DFT results

- NbW$_4$ [R$\bar{3}$m]: r²SCAN magnetization M 0.00 μB per atom
- NbPt2 [Immm], (015) surface: PBEsol work function Φ 4.98 eV
- In$_3$Te (10$\bar{1}$4) surface [R$\bar{3}$m]: r²SCAN+rVV10 work function Φ 3.99 eV
- Cs$_3$VF$_8$ [P6$_3$mc]: r²SCAN+U volume per atom 20.7 Å3/atom